rev-vdW-DF2 run on bare Rh(111), band of the bend of NH bonded to N and two Rh (the lower in wavenumber of 2 such; one mode per cell) at the reacting site after the step N2H4 → NHNH2* + H* (N2H4 dissociates at a bond to H), 1.0 nm² cell (remark: not checked against measurements; the product may have lower forms) finished: IR intensity per cell with the field normal to the surface = 0.0 km/mol